Calculated properties

Within WC, Na3As [Pm-3m] is found to have a lowest zone-centre optic mode frequency (negative when imaginary) of 65.90 cm⁻¹.